DFT results

trigonal ordered GaP0.5As0.5 (P3m1, No. 156), +1.6% uniaxial strain along [0001], other dimensions held
functional: LDA
mean nearest-neighbor separation: 2.386 Å
minimum first-shell coordination distance d_min of Ga: 2.368 Å
first-shell Ga bond distance (max.): 2.463 Å

GeSi3 (P3m1), +2.4% biaxial strain in the (0001) plane, other dimensions held
functional: GGA-PBE
mean nearest-neighbor separation: 2.415 Å
minimum first-shell coordination distance d_min of Si: 2.397 Å
first-shell Si bond distance (max.): 2.452 Å

Ge2P2Te, two-dimensional (2D) nanosheet, +1.2% biaxial strain in its plane
functional: GGA-PBEsol
mean nearest-neighbor separation: 2.433 Å
vertical distance between the top and bottom atoms: 7.631 Å
minimum first-shell coordination distance d_min of Te: 2.769 Å
first-shell Te bond distance (max.): 2.769 Å

ordered W0.5Mo0.5S2, two-dimensional (2D) nanosheet, +0.75% biaxial strain in its plane
functional: GGA-PBEsol
mean nearest-neighbor separation: 2.399 Å
vertical distance between the top and bottom atoms: 3.111 Å
minimum first-shell coordination distance d_min of Mo: 2.399 Å
first-shell Mo bond distance (max.): 2.404 Å

rhombohedral C3Ge5Si2 (R3m, No. 160), +1.2% shear strain between [0001] and [11-20]
functional: GGA-PBE
mean nearest-neighbor separation: 2.067 Å
minimum first-shell coordination distance d_min of Si: 1.891 Å
first-shell Si bond distance (max.): 2.073 Å

MoReSe4, two-dimensional (2D) nanosheet, on the lattice of MoReS4
functional: GGA-PBEsol
mean nearest-neighbor separation: 2.497 Å
vertical distance between the top and bottom atoms: 3.679 Å
mean distance d_avg of the 3 nearest atoms from the Se site: 2.513 Å

monoclinic NbPdSe6Ta (Cm, No. 8), +1.5% biaxial strain in the (001) plane, other dimensions held
functional: r2SCAN+rVV10
mean nearest-neighbor separation: 2.532 Å
minimum first-shell coordination distance d_min of Ta: 2.612 Å
first-shell Ta bond distance (max.): 2.731 Å

CrTe2 (chromium ditelluride), two-dimensional (2D) nanosheet, +0.8% uniaxial strain along a shortest lattice vector
functional: GGA-PBEsol
mean nearest-neighbor separation: 2.656 Å
vertical distance between the top and bottom atoms: 3.287 Å
minimum first-shell coordination distance d_min of Te: 2.656 Å
first-shell Te bond distance (max.): 2.661 Å
lateral strain ε_lat (in-plane): -0.303 %

tetragonal bismuth(III) oxybromide (P4/nmm, No. 129), +1.5% uniaxial strain along [100], other dimensions held
functional: r2SCAN+D3(BJ)
mean nearest-neighbor separation: 2.614 Å
minimum first-shell coordination distance d_min of O: 2.325 Å
first-shell O bond distance (max.): 2.341 Å

BiCdSbTe4, two-dimensional (2D) nanosheet
functional: GGA-PBEsol
mean nearest-neighbor separation: 2.991 Å
vertical distance between the top and bottom atoms: 10.68 Å
lattice parameter along the a axis: 4.305 Å
mean distance d_avg of the 6 nearest atoms from the Cd site: 2.984 Å

tetragonal RuAl (ruthenium monoaluminide) (P4/mmm, No. 123), on the lattice of RuNi
functional: GGA-PBEsol
mean nearest-neighbor separation: 2.564 Å
mean distance d_avg of the 12 nearest atoms from the Al site: 2.564 Å

CoMo3 (Immm), on the lattice of WMo3
functional: GGA-PBEsol
mean nearest-neighbor separation: 2.678 Å
mean distance d_avg of the 8 nearest atoms from the Co site: 2.744 Å

TiTaNbCo9 (P4mm), +2.4% biaxial strain in the (001) plane, other dimensions held
functional: GGA-PBEsol
mean nearest-neighbor separation: 2.540 Å
minimum first-shell coordination distance d_min of Nb: 2.552 Å
first-shell Nb bond distance (max.): 2.583 Å

hexagonal tungstia (P6/mmm, No. 191), +4.5% shear strain between [11-20] and [1-100]
functional: GGA-PBE
mean nearest-neighbor separation: 1.914 Å
minimum first-shell coordination distance d_min of O: 1.892 Å
first-shell O bond distance (max.): 1.952 Å

tetragonal AuInNa2P2 (P-4m2, No. 115), on the lattice of Na2AgInP2
functional: GGA-PBE
mean nearest-neighbor separation: 2.796 Å
mean distance d_avg of the 12 nearest atoms from the Au site: 3.018 Å

tetragonal HfSe4Sn (P4/mmm, No. 123), on the lattice of HfVSe4
functional: GGA-PBE
mean nearest-neighbor separation: 2.740 Å
mean distance d_avg of the 8 nearest atoms from the Sn site: 2.832 Å

tetragonal Co3Cu3Pt2 (P-4m2, No. 115), +2.25% uniaxial strain along [001], other dimensions held
functional: GGA-PBEsol
mean nearest-neighbor separation: 2.571 Å
minimum first-shell coordination distance d_min of Pt: 2.567 Å
first-shell Pt bond distance (max.): 2.638 Å

PtPdNi2Ge4 (Pm), -3% uniaxial strain along [001], other dimensions held
functional: GGA-PBE
mean nearest-neighbor separation: 2.424 Å
minimum first-shell coordination distance d_min of Ni: 2.424 Å
first-shell Ni bond distance (max.): 2.945 Å

rhombohedral La2Zn17 (R-3m, No. 166), +2.25% uniaxial strain along [1-100], other dimensions held
functional: GGA-PBE
mean nearest-neighbor separation: 2.678 Å
minimum first-shell coordination distance d_min of La: 3.181 Å
first-shell La bond distance (max.): 3.530 Å

BiSbTe3 (R3m), +6.75% shear strain between [11-20] and [1-100]
functional: PBE+D3(BJ)
mean nearest-neighbor separation: 3.029 Å
minimum first-shell coordination distance d_min of Sb: 2.972 Å
first-shell Sb bond distance (max.): 3.184 Å

kesterite CZGeSe, -4.5% biaxial strain in the (100) plane, other dimensions held
functional: LDA
mean nearest-neighbor separation: 2.289 Å
minimum first-shell coordination distance d_min of Ge: 2.336 Å
first-shell Ge bond distance (max.): 2.336 Å

beta-tritin tetranitride, +3% uniaxial strain along [0001], other dimensions held
functional: GGA-PBE
mean nearest-neighbor separation: 2.069 Å
minimum first-shell coordination distance d_min of N: 2.057 Å
first-shell N bond distance (max.): 2.086 Å

NbWS2Se2, sheet, +0.8% biaxial strain in its plane
functional: GGA-PBE
mean nearest-neighbor separation: 2.479 Å
vertical distance between the top and bottom atoms: 3.233 Å
minimum first-shell coordination distance d_min of Se: 2.561 Å
first-shell Se bond distance (max.): 2.622 Å

trigonal Cl2KTl (P-3m1, No. 164), on the lattice of KTlBr2
functional: GGA-PBEsol
mean nearest-neighbor separation: 3.280 Å
mean distance d_avg of the 6 nearest atoms from the Cl site: 3.287 Å